First-principles data

Within r²SCAN, Ca4RhPd (space group C2/c) is found to have a reflectivity at 450 nm of 42 %, a reflectivity at 550 nm of 52 %, a reflectivity at 633 nm of 56 % and a reflectivity at 650 nm of 56 %.
Cs8CmO6 (space group P-1) was studied in r2SCAN+rVV10, where its opposite-spin valence band edge below the VBM equals 0.71 eV and its opposite-spin conduction band edge above the CBM equals 0.45 eV.